Calculated properties

According to r2SCAN+rVV10, a free-standing (011) film of 8 cation layers cut from polar orthorhombic (Pca21) Hf0.5Zr0.5O2 (polar axis c, Hf and Zr in alternate planes, with 3 NH3 taken up on each face per 37 Å² cell) (remark: not checked against measurements) has a distance between cation planes 1 and 2, counting from the positively polarised side of 1.503 angstrom, a distance between cation planes 2 and 3, counting from the positively polarised side of 1.949 angstrom, a distance between cation planes 3 and 4, counting from the positively polarised side of 1.730 angstrom, a distance between cation planes 4 and 5, counting from the positively polarised side of 1.865 angstrom, a distance between cation planes 5 and 6, counting from the positively polarised side of 1.729 angstrom and a distance between cation planes 6 and 7, counting from the positively polarised side of 1.852 angstrom.

At the r2SCAN+rVV10 level, a freestanding (101)-oriented HfO$_2$ thin film 8 cation layers thick, cut from the ferroelectric orthorhombic Pca2_1 phase (slab at -1.5% equibiaxial strain, polar axis along [001], coverage of 1 OH⁻ (positive face) and 1 H⁺ (negative face) per 35 Å²) (remark: not checked against measurements) shows a distance between cation planes 1 and 2, counting from the positively polarised side of 1.675 angstrom, a distance between cation planes 2 and 3, counting from the positively polarised side of 1.838 angstrom, a distance between cation planes 3 and 4, counting from the positively polarised side of 1.839 angstrom, a distance between cation planes 4 and 5, counting from the positively polarised side of 1.842 angstrom, a distance between cation planes 5 and 6, counting from the positively polarised side of 1.809 angstrom and a distance between cation planes 6 and 7, counting from the positively polarised side of 1.927 angstrom.

At the r2SCAN+rVV10 level, a free-standing (100) film of 16 cation layers cut from tetragonal (P42/nmc) ZrO2 (indexed on a 3.6 × 3.6 × 5.2 Å cell, bare) (remark: not checked against measurements) shows an out-of-plane distance between metal-ion layers 1 and 2, numbered from each free surface and averaged over the two of 1.209 angstrom, an out-of-plane distance between metal-ion layers 2 and 3, numbered from each free surface and averaged over the two of 2.369 angstrom, an out-of-plane distance between metal-ion layers 3 and 4, numbered from each free surface and averaged over the two of 1.492 angstrom, an out-of-plane distance between metal-ion layers 4 and 5, numbered from each free surface and averaged over the two of 2.021 angstrom, an out-of-plane distance between metal-ion layers 5 and 6, numbered from each free surface and averaged over the two of 1.664 angstrom and an out-of-plane distance between metal-ion layers 6 and 7, numbered from each free surface and averaged over the two of 1.890 angstrom.

According to r2SCAN+rVV10, a free-standing (10-10) film of 3 cation layers cut from wurtzite (P63mc) GaN (bare) (remark: not checked against measurements) has an out-of-plane distance between metal-ion layers 1 and 2, numbered from each free surface and averaged over the two of 2.672 angstrom.